Calculated properties

[ωB97M-V/SMD//B3LYP-D4] aqueous Si(OSiH3)2(OH)-OSiH3 + H2PO4⁻ reaction (Si–O cleavage, SiO2 cluster model), 3 further explicit waters, etchant at 1 mol/L, associative path (remark: this method missed its lab check): reactant complex (RC) electronic energy relative to infinitely separated reactants = -56.3 kJ/mol, electronic energy change from the separated reactants to the first transition state (forming the Si-O bond) = -33.8 kJ/mol, ΔE_elec of the intermediate (adduct) vs. separated reactants = -41.6 kJ/mol, E_elec(TS2, Si–O breaking and H transfer) − E_elec(separated reactants) = -11.8 kJ/mol, electronic energy of the exit-channel complex relative to the separated-reactant asymptote = -48.2 kJ/mol
[PBEsol on r²SCAN geometries] hafnium nitride (HfN) (Fm-3m), tantalum hopping between interstitial positions (remark: not checked against measurements): activation energy for migration in three dimensions = 1.50 eV, solution energy at the highest saddle point, relative to bulk Ta = 13.32 eV
[HISS] F on O's site in amorphous In-Ga-Zn oxide (In:Ga:Zn = 2:1:1), at an O site originally bonded to Zn at 1.91 Å, Zn at 1.95 Å, In at 2.13 Å, In at 2.14 Å (remark: a learned potential made the glass; not checked against measurements; one site in one model; may include the glass's own relaxation; includes a lasting rearrangement of the glass): trap depth Ec − Et (-/+) = -0.26 eV
[transition-state theory on optB88-vdW//r²SCAN+rVV10] bare molybdenum(110), reaction Mo(cht)(CO)3 → Mo(cht)(CO)3* (between the inhibitors; Mo(cht)(CO)3 = tricarbonyl(cycloheptatriene)molybdenum) at a full inhibitor layer of trimethoxy(propyl)silane (bound by Si(nPr)(OMe)3 → SiC5H13O2* + CH2O* + ½ H2; 2.0 per nm²), 1.54 nm² cell, gas at 10 Pa (remark: not checked against measurements; from a constrained structure, not a true saddle; the inhibitors move aside, over an unknown barrier; the top may be a constrained point on the way into the layer; with estimated vibrations): log10(r_net / s⁻¹) per site at 150 °C, competing reactions neglected = -7.3, log10(r_net / s⁻¹) per site at 250 °C, competing reactions neglected = -6.8, log10(r_net / s⁻¹) per site at 350 °C, competing reactions neglected = -6.3
[harmonic transition-state theory on optB88-vdW//rev-vdW-DF2] the reaction Mo(HI)NI2* → MoNI2* + HI* on Mo/N-terminated β-Mo2N(001) (remark: the same calculation in rev-vdW-DF2 missed its lab check on barriers; a lower path, on which other bonds change too, may exist; only an estimate, as no saddle converged): lg(k_fwd/s⁻¹) at 200 °C = 5.5, lg(k_fwd/s⁻¹) at 300 °C = 6.8, lg(k_fwd/s⁻¹) at 400 °C = 7.6, common logarithm of the rate constant of the back reaction in s⁻¹ per site, at 300 °C and unit coverages = 4.3
[LAK on r²SCAN geometries] amorphous In-Ga-Zn-O (In:Ga:Zn = 1:4:1), O atom (bonded to 1 In and 2 Ga; 2.62 Å from the defect) at an O vacancy (charge +2; the missing O was bonded to 1 In and 2 Ga; nearest metals Ga at 2.1 Å, Ga at 2.3 Å, Ga at 2.5 Å, In at 2.9 Å and Ga at 2.9 Å) (remark: such values missed their lab check; a learned potential made the glass): ¹⁷O quadrupole coupling C_Q (eQV_zz/h) = 4.59 MHz
[r2SCAN] a-InGaZnO4, O atom (bonded to 1 In, 1 Ga and 1 Zn at 1.84 to 2.19 Å), defect-free, quenched sample 2 (remark: such values missed their lab check; a learned potential made the glass): ¹⁷O quadrupole coupling C_Q (eQV_zz/h) = 4.76 MHz, quadrupole asymmetry parameter η = 0.51
[RPBE on r²SCAN+rVV10 geometries] shorted parallel-plate capacitor made of (0001)-oriented WZ Al0.67Sc0.33N and (111)-oriented, titanium-terminated TiN electrodes, 8 cation planes thick, ordered alloy with zigzag chains of the rarer cation, rock-salt TiN strained to fit the film, abrupt single-domain model, with 1 N added for each outermost cation at its top interface, polarized away from the top interface (remark: not checked against measurements; the electrode is strained by up to 5.6%; an electrode reconstructed): shift in the top-electrode electron injection barrier, referenced to the stoichiometric interface = 1.26 eV
[DD-PBE0 on HSE06 geometries] c-boron nitride, carbon substitutional on boron, charge 0, spin 1/2, about C3v symmetry (remark: this charge is never the stable one): total spin population on the B atoms = 0.18 electrons, total spin population on the C atoms = 0.55 electrons, total spin population on the N atoms = 0.27 electrons
[LC-ωPBE-D3(BJ)/SMD//B3LYP-D4] aqueous Si(OH)F2-OSiH3 + HF2⁻ reaction (Si–O cleavage, SiO2 cluster model), 2 further explicit waters, etchant at 1 mol/L, an alternative to the lowest path found, associative path (remark: this method missed its lab check): Gibbs free energy of activation ΔG‡ at 25 °C for the greatest climb from the reactants or any previously reached minimum = 40.4 kJ/mol
[HSE06 ΔSCF on r²SCAN+rVV10 geometries] clean surface of Al2O3 in the amorphous phase, surface Al atom (bonded to 3 O, and to Cl of the adsorbate; 0.2 Å below the adsorbate-free surface's top heavy atom) beside intact adsorbed HfCl4, coverage 0.90 per nm² (remark: its lab check passed, but had no case like this; one small patch, and a learned potential made the glass; at best metastable, as a reacted form is lower): Al 2p3/2 binding energy shift relative to the substrate peak = 0.07 eV
[PBEsol on HSE06 geometries] 4H-SiC (P63mc), vacancy of C, 4H polytype, charge +1, spin 1/2, on the quasi-cubic site of C, about Cs symmetry, nucleus: Si with 4 C at 1.88 to 1.90 Å, 3.03 Å from the atom with the most spin, mean of 2 alike (remark: the isotropic part lacks core polarization): ²⁹Si Fermi contact term = -14.8 MHz, anisotropic ²⁹Si hyperfine constant b (A∥ = a + 2b) = -1.66 MHz
[ωB97M-V//ωB97X-D3(BJ)] gaseous ReF, name: rhenium monofluoride (remark: a ground state's spin is unsure): quintet → septet electronic energy change ΔEel = 0.41 eV
[RPBE//rev-vdW-DF2] AlBrI2 adsorbed on Al-terminated Al3Ti(110) (remark: the same calculation in rev-vdW-DF2 missed its lab check on binding energies): Gibbs free energy change on adsorption (harmonic) at 200 °C and 10 Pa = 0.04 eV, Gibbs free energy change on adsorption (harmonic) at 300 °C and 10 Pa = 0.31 eV, Gibbs free energy change on adsorption (harmonic) at 400 °C and 10 Pa = 0.58 eV
[LDA] antipolar orthorhombic (Pbca) HfO2 with Sn on 6.25% of the cation sites, stress-free, one quasi-random Hf30Sn2O64 cell (remark: not checked against measurements): shortest axis of the pseudocubic unit cell = 4.950 angstrom, middle pseudocubic lattice parameter = 5.003 angstrom, length of the longest pseudocubic cell edge = 5.176 angstrom
[r²SCAN+rVV10] pseudomorphic Ru/WC(0001) with a clean, W-terminated substrate, 1 monolayer: WF = 4.22 eV, nearest-neighbor distance from the first layer to substrate W = 2.61 angstrom, net atomic charge from Bader analysis, per first-layer atom = -0.42 e, absolute value of the Hirshfeld-projected spin moment per atom, top layer = 0.00 μB, surface d-band center vs. EF, top layer = -0.96 eV
[LDA on rescaled PBEsol geometries] Ru (P63/mmc), (10-11) surface, unreconstructed, terrace ending in a close pair of planes (remark: not checked against measurements): surface energy = 3.52 J/m^2
[B3LYP-D4/C-PCM] Si–N bond scission by aqueous HF/HCl in the SiN_x model cluster Si(NH2)3-NHSiH3, 3 further explicit waters, etchant at 1 mol/L, its parts already together, associative path (remark: this method missed its lab check; probably overstates the barrier, as another protonated group would leave first; ωB97M-V's Si-N barriers are far below those from measured etch rates): Gibbs free energy rise ΔG (25 °C, between the two barrier-defining points of ωB97M-V) = 58.0 kJ/mol
[r2SCAN] amorphous Ga-Zn-O with Ga:Zn = 1:5, O atom (bonded to 1 Ga and 3 Zn; 3.39 Å from the defect) at an O vacancy (charge +2; the missing O was bonded to 4 Zn; nearest metals Zn at 1.9 Å, Zn at 2.4 Å, Zn at 2.7 Å, Zn at 2.8 Å and Ga at 3.1 Å) (remark: not checked against measurements; a learned potential made the glass; includes a lasting rearrangement of the glass; without the cell's charged background, about 0.2 eV higher per unit of positive charge; with the core hole its sign may differ): initial-state O 1s core-level binding energy shift relative to the O average in the defect-free film = 0.08 eV, O 1s binding energy shift in the initial-state approximation, relative to the same atom without the defect = 0.23 eV
[ωB97M-V//ωB97X-D3(BJ)] gaseous WO2, name: tungsten dioxide (remark: not checked against measurements; spin-contaminated): vertical IE = 8.89 eV, adiabatic ionization potential = 8.83 eV, VEA = 2.00 eV, adiabatic electron affinity (EA_a) = 2.18 eV, anion VDE = 2.40 eV
[PBEsol] MnP-type NiSi(010) with 12.3 C/nm² at its interface with another MnP-type NiSi(010), listed from the bottom up, close-packed rows parallel (remark: the same calculation in r2SCAN missed its lab check; an idealized interface; the parted faces rebuild; a lower structure may exist): work of separation along the weakest cleavage plane = 2.75 J/m^2
[r2SCAN] amorphous In-Ga-Zn-O (In:Ga:Zn = 4:2:3), In atom (bonded to 5 O; to 6 O without the defect; 2.24 Å from the defect) at an O vacancy (charge +2; the missing O was bonded to 2 In and 2 Zn; nearest metals In at 2.2 Å, Zn at 2.3 Å, Zn at 2.4 Å, In at 2.5 Å and In at 3.4 Å) (remark: not checked against measurements; a learned potential made the glass; without the cell's charged background, about 0.2 eV higher per unit of positive charge; with the core hole its sign may differ): initial-state In 1s core-level binding energy shift relative to the In average in the defect-free film = 0.53 eV, In 1s binding energy shift in the initial-state approximation, relative to the same atom without the defect = 0.50 eV
[rev-vdW-DF2] cyclo[CH(SiI3)CHCHCHCH]* on Si-terminated Mo3Si(110) (remark: this method missed its lab check): adsorption energy E_ads (negative = bound) = -2.36 eV, formation energy ΔEf with respect to gaseous HI, SiH4, CH4 and H2 = 1.45 eV
[r²SCAN+rVV10] monoclinic ZrO2, space group P21/c, doped with scandium (6.25% of cation sites) and containing 1.56% compensating oxygen vacancies, clamped to the polar phase's (001) plane at +1% biaxial strain, in its own lowest orientation, one quasi-random Zr30Sc2O63 cell: β angle = 99.0 degrees, unit-cell volume per cation site = 35.17 Å³, mean of the two in-plane normal stresses (positive in tension) = 3.1 GPa